compound; symmetry; case; theory; result
CaMgCuO3; Imm2, #44; at 8 GPa; DFT (PBEsol); "lattice constant a 2.978 Å; lattice constant b 3.691 Å; lattice constant c 11.45 Å; density 4.641 g/cm³; mean distance to the nearest neighbour 1.949 Å; shortest distance from Cu to its first shell of neighbours 1.851 Å"
Sr2Cu3InO7; Pmmm, #47; -; PBEsol+D3(BJ)+U; density of states within about 0.4 eV of the Fermi level 0.264 states/eV per atom